First-principles data

rhombohedral Hf5Ga2N3 (space group R-3m, #166), neutral point defect V_Hf (site 3 of 3), relative to the pure elements, supercell of 40 atoms | r2SCAN meta-GGA | E_f 2.57 eV
CsScS2 (space group R3m), (11-20) surface, 5.7 Å film | PET-OMat-S (machine-learned potential) | γ_surf 0.40 J/m^2
monoclinic TiSnS3Se (space group Pm, #6) | HSE06+D3 | calculated Eg^dir 1.224 eV
orthorhombic ordered Hf0.5Zr1.5N (0 1 0) (space group Amm2, #38), 11.4 Å thick | MACE-MPA-0 (machine-learned potential) | γ_surf 1.93 J/m^2
1T-zirconium ditelluride (space group P-3m1, #164), point defect Na_Zr, 1 of 9 replaced | rVV10 | energy of substitution 2.28 eV
Sc5Pt4Zn (space group P4/mmm) | r2SCAN+rVV10 | E_f -1.14 eV/atom
tetragonal CoGa4Al (space group I4/mcm, #140), point defect Pb_Al, 1 of 4 replaced | HSE06 hybrid DFT | density of electronic states g(E) within roughly 0.4 eV on either side of the Fermi level 0.256 states/eV per atom
delta-tungsten mononitride | r2SCAN-L | density of electronic states g(E) within roughly 0.4 eV on either side of the Fermi level 0.540 states/eV per atom
monoclinic HfSn2PtSe8 (space group Cm, #8), 2D slab, 1 ML | HSE06+D3 | IP 6.24 eV
tetragonal Ti2RhCuAl8 (space group P4/mmm, #123) | r2SCAN meta-GGA | density of electronic states g(E) within roughly 0.4 eV on either side of the Fermi level 0.495 states/eV per atom
arsenic(III) oxide, 2D slab | DFT (PBEsol) | IP 6.13 eV
orthorhombic WMoGeSi3 (space group Cmcm, #63) | r2SCAN+SOC | density of electronic states g(E) within roughly 0.4 eV on either side of the Fermi level 0.116 states/eV per atom
rhombohedral AuBi2Te (space group R-3m, #166), neutral point defect V_Te, relative to the pure elements, supercell of 28 atoms | N12 (remark: doubtful: it includes the strain energy of another functional's geometry) | E_f -0.19 eV
trigonal ZrSn2Se6 (space group P-31m, #162), 2D slab, 2L | HSE06+D3 | IP 6.70 eV
PdAu4Ag4 (space group I4/mmm), (100) surface, 8.6 Å film | r2SCAN meta-GGA | average nearest-neighbor distance 2.822 Å | film thickness t from the outermost nuclear positions 7.241 Å | shortest interatomic distance 2.798 Å
Zr4InTe8 (space group R-3m), neutral N interstitial, 26-atom cell | r2SCAN+SOC | density of electronic states g(E) within roughly 0.4 eV on either side of the Fermi level 0.334 states/eV per atom
tetragonal CaPd2Ag4 (space group I4/mmm, #139), neutral point defect V_Ag, 28-site supercell | DFT (PBEsol) | density of electronic states g(E) within roughly 0.4 eV on either side of the Fermi level 0.354 states/eV per atom
trigonal SrFeRuO6 (space group P312, #149) | r2SCAN+rVV10 | maximum atom-resolved spin moment 2.599 μ_B
trigonal Ru4Rh3Co5 (space group P3m1, #156) | r2SCAN meta-GGA | E_f 0.11 eV/atom
tetragonal Sc4GeS3 (1 0 0) (space group I4/mmm, #139), 7.8 Å thick | HSE06 hybrid DFT | calculated electronic band gap 0.00 eV
CuTeSe (space group P213), P substituting for Se, 12.5% P | vdW-DF | density of electronic states g(E) within roughly 0.4 eV on either side of the Fermi level 0.672 states/eV per atom
tetragonal ScZrTe (space group P4/nmm, #129) | HSE06 hybrid DFT | calculated electronic band gap 0.00 eV
tetragonal HgFeC4N4S4 (space group I-4, #82), neutral point defect H_i, 28-site supercell | r2SCAN meta-GGA | density of electronic states g(E) within roughly 0.4 eV on either side of the Fermi level 0.128 states/eV per atom | spin polarisation of the electronic states near the Fermi level -99.51 % | total magnetization of the cell 9 μ_B | maximum atom-resolved spin moment 3.764 μ_B
monoclinic Ni5Co3Cu3 (space group Cm, #8) | EAM (force field) | B0 167 GPa
monoclinic arsenic pentasulfide (space group C2/c, #15), point defect I_S (site 2 of 3), 1 of 20 replaced | rMS-RPBEl | total magnetization of the cell 0.998 μ_B | maximum atom-resolved spin moment 0.167 μ_B
monoclinic CsRb3RhO4 (space group Cm, #8) | HSE06 hybrid DFT | maximum atom-resolved spin moment 1.714 μ_B | median optical transition energy 7.745 eV | mixing energy relative to Cs4RhO4 and Rb4RhO4 in the C2/m structure 4.786 meV atom⁻¹
rhombohedral Y2ScAlO6 (11-20) (space group R-3, #148), 8.2 Å thick | r2SCAN meta-GGA | calculated Eg^dir 4.223 eV
HfTi2Ni2Si3 (space group Pm), neutral Ni-on-Ti antisite (9-fold site), 32-atom cell | HISS | density of electronic states g(E) within roughly 0.4 eV on either side of the Fermi level 0.481 states/eV per atom
tetragonal Pd2Al (1 0 1) (space group I4/mmm, #139), 14.1 Å thick | DFT (PBEsol) (remark: doubtful) | density of electronic states g(E) within roughly 0.2 eV on either side of the Fermi level 0.372 states/eV per atom
orthorhombic Sr3Pd4Sb4 (space group Pmmm, #47), neutral point defect V_Sr (12-fold site), 33-site supercell | r2SCAN meta-GGA | average outward displacement of the defect's nearest neighbors -0.016 Å | maximum atomic displacement in the host lattice 0.064 Å
YAu2In, film with its surfaces parallel to the (11-20) planes, approximately 9 Å thick, indexed in the ordered unit cell, with Pt on the outermost Au sites | BEEF-vdW | work function Φ 4.09 eV
cubic Pd2AuBi (space group Fm-3m, #225), point defect Si_Bi, 1 of 8 replaced | DFT (PBEsol) | density of electronic states g(E) within roughly 0.4 eV on either side of the Fermi level 0.371 states/eV per atom